Simulation summary

Within harmonic transition-state theory on RPBE//rev-vdW-DF2, conversion of the ring species cyclo[C(CHCH)CHCHCHCHCH]* to cyclo[C(CHC)CHCHCHCHCH]* with release of H* onto Ru(0001) is found to have a lg(k_fwd/s⁻¹) at 200 °C of 10.1, a lg(k_fwd/s⁻¹) at 300 °C of 10.6, a lg(k_fwd/s⁻¹) at 400 °C of 11.0 and a log10 of the reverse rate constant in s⁻¹ at 300 °C, per site at unit coverages of 7.9.

the surface reaction NH* + O* → OH* + N* on the Mo(111) surface was studied in harmonic transition-state theory on RPBE//rev-vdW-DF2, where its lg(k_f/s⁻¹) at 200 °C, site-normalised, unit coverages equals 9.4, its lg(k_f/s⁻¹) at 300 °C, site-normalised, unit coverages equals 10.0, its lg(k_f/s⁻¹) at 400 °C, site-normalised, unit coverages equals 10.4 and its log10 of the reverse rate constant in s⁻¹ at 300 °C, per site at unit coverages equals 9.6.

the reaction CH3CH2CHC* → CH3CHCHC* + H* on Rh(111) was studied in harmonic transition-state theory on r2SCAN+rVV10//rev-vdW-DF2 (remark: the same calculation in rev-vdW-DF2 missed its lab check on barriers; the slab's lower magnetic state isn't used), where its lg(k_fwd/s⁻¹) at 200 °C equals 6.3, its lg(k_fwd/s⁻¹) at 300 °C equals 7.4, its lg(k_fwd/s⁻¹) at 400 °C equals 8.2 and its log10 of the reverse rate constant in s⁻¹ at 300 °C, per site at unit coverages equals 6.3.

the reaction AlH3Cl* + IrCl2* → AlH2Cl* + IrHCl2* on Ir(111) was studied in harmonic transition-state theory on optB88-vdW//rev-vdW-DF2 (remark: the same calculation in rev-vdW-DF2 missed its lab check on barriers; a bond is so stretched that an adsorbate may be little more than its pieces; the barrier may be far too high, as the path may not begin at the reactant's lowest pose; only an estimate, as no saddle converged), where its lg(k_f/s⁻¹) at 200 °C, site-normalised, unit coverages equals 7.5, its lg(k_f/s⁻¹) at 300 °C, site-normalised, unit coverages equals 8.3, its lg(k_f/s⁻¹) at 400 °C, site-normalised, unit coverages equals 8.9 and its log10 of the reverse rate constant in s⁻¹ at 300 °C, per site at unit coverages equals 8.2.

decomposition of adsorbed AlH₂(CH₂CHCH₂) to adsorbed AlH₂ and adsorbed CH₂CHCH₂ on Al/Co-terminated CoAl(110) was studied in harmonic transition-state theory on RPBE//rev-vdW-DF2, where its lg(k_fwd/s⁻¹) at 200 °C equals 0.1, its lg(k_fwd/s⁻¹) at 300 °C equals 2.0, its lg(k_fwd/s⁻¹) at 400 °C equals 3.3, its log10 of the reverse rate constant in s⁻¹ at 300 °C, per site at unit coverages equals 4.6 and its log10 of the reactive sticking probability at 300 °C equals 0.0.